Calculated properties

| compound | symmetry | case | method | remark | result |
|---|---|---|---|---|---|
| Ni₃Se₈ (101̄1) | #148 | slab: large | RPBE | - | RPBE adsorption energy of O 1.84 eV |
| ordered In₀.₇₅Al₀.₂₅Sb (100) | #215 | - | RPBE | relaxed again to a volume 8% larger than its try's | RPBE adsorption energy of O 0.15 eV; CO adsorption energy using the revised PBE functional of Hammer, Hansen and Nørskov -0.03 eV; RPBE ΔΔE_ads (O − CO) 0.18 eV |
| LaCu5Sn | P63/mmc | slab: large | RPBE | −1.41 eV on another face | RPBE adsorption energy of O -1.72 eV |
| bcc tantalum metal (110) | - | - | RPBE | - | RPBE adsorption energy of O -2.25 eV; RPBE adsorption energy of C 0.54 eV; carbon adsorption energy minus oxygen adsorption energy calculated with the RPBE functional 2.79 eV |
| VFe₄ (001) | #69 | - | RPBE | - | RPBE adsorption energy of O -0.74 eV; RPBE adsorption energy of C 0.95 eV; carbon adsorption energy minus oxygen adsorption energy calculated with the RPBE functional 1.686 eV |
| ZrCu5 | F-43m | (111) surface | RPBE | - | RPBE adsorption energy of O -1.03 eV; OOH adsorption energy using the revised PBE functional of Hammer, Hansen and Nørskov 2.60 eV; RPBE ΔΔE_ads (O − OOH) -3.63 eV |
| Ru₂O₅ (201̄) | #15 | - | RPBE | - | RPBE adsorption energy of O 2.40 eV |
| CeAuZn (210) | #62 | - | RPBE | - | RPBE adsorption energy of O -1.99 eV |
| kotoite-type nickel orthoborate (011) | - | - | RPBE | - | RPBE adsorption energy of O 2.89 eV; RPBE adsorption energy of Cl 0.33 eV; oxygen adsorption energy minus chlorine adsorption energy calculated with the RPBE functional 2.56 eV |
| alpha-MgPd₃ (114) | - | slab: large | RPBE | - | RPBE adsorption energy of O 0.99 eV; CO adsorption energy using the revised PBE functional of Hammer, Hansen and Nørskov -1.75 eV; RPBE ΔΔE_ads (O − CO) 2.749 eV |
| LaRh₂Ge₂ (001) | #139 | - | RPBE | - | RPBE adsorption energy of O -0.65 eV; OH adsorption energy using the revised PBE functional of Hammer, Hansen and Nørskov -1.23 eV; RPBE ΔΔE_ads (O − OH) 0.58 eV |
| Ni₂MnGa (100) | #139 | slab: large | RPBE | relaxed again to a c axis 6% longer than its try's | RPBE adsorption energy of O -0.406 eV |
| NbPtGe (210) | #62 | - | RPBE | - | RPBE adsorption energy of O -1.00 eV |
| NbPt₃ (001) | #59 | - | RPBE | - | RPBE adsorption energy of O 0.12 eV; OH adsorption energy using the revised PBE functional of Hammer, Hansen and Nørskov 0.03 eV; RPBE ΔΔE_ads (O − OH) 0.10 eV |
| Nb₄GaC₃ (101̄0) | #194 | - | RPBE | - | RPBE adsorption energy of O -1.266 eV |
| ScZr2Co | Pnma | (011) surface | RPBE | - | RPBE adsorption energy of O -3.10 eV |
| ZnIn2SnAs4 | I-42m | (102) surface | RPBE | relaxed again to a volume 9% larger than its try's | RPBE adsorption energy of O 0.96 eV; CO adsorption energy using the revised PBE functional of Hammer, Hansen and Nørskov -0.06 eV; RPBE ΔΔE_ads (O − CO) 1.02 eV |
| Cu₃CrSe₄ (111) | #215 | - | RPBE | relaxed again to a volume 9% larger than its try's | RPBE adsorption energy of O -0.44 eV; OH adsorption energy using the revised PBE functional of Hammer, Hansen and Nørskov -0.63 eV; RPBE ΔΔE_ads (O − OH) 0.19 eV |
| LaNi₈P₂ (310) | #12 | - | RPBE | - | RPBE adsorption energy of O -0.65 eV; RPBE adsorption energy of C 1.88 eV; carbon adsorption energy minus oxygen adsorption energy calculated with the RPBE functional 2.527 eV |
| Fe12SiB5 | Immm | (111) surface | RPBE | - | RPBE adsorption energy of O -1.223 eV |
| Hf3Cu2Ge3 | Cmcm | (130) surface | RPBE | - | RPBE adsorption energy of O -2.92 eV; CO adsorption energy using the revised PBE functional of Hammer, Hansen and Nørskov -1.85 eV; RPBE ΔΔE_ads (O − CO) -1.08 eV |
| Pd₂₀Sb₇ | #148 | - | RPBE | - | RPBE adsorption energy of O 1.65 eV |
| Ti6Ge5 | Ibam | (010) surface | RPBE | - | RPBE adsorption energy of O -2.24 eV |
| Pt₂InTe₃ (0001) | #164 | - | RPBE | relaxed again to a c axis 11% longer than its try's | RPBE adsorption energy of O 2.39 eV; CO adsorption energy using the revised PBE functional of Hammer, Hansen and Nørskov -0.01 eV; RPBE ΔΔE_ads (O − CO) 2.406 eV |